Calculated properties

amorphous InGaZnO4, O atom (bonded to 1 In and 2 Ga; 3.19 Å from the defect) at interstitial H (charge -1; as H on metal; nearest metals In at 1.8 Å, In at 2.0 Å, Ga at 3.0 Å, Ga at 3.0 Å and In at 3.1 Å) by LAK on r²SCAN geometries (remark: such values missed their lab check; a learned potential made the glass; usually not the lowest form at this charge; includes a lasting rearrangement of the glass) => oxygen-17 quadrupolar coupling C_Q 4.94 MHz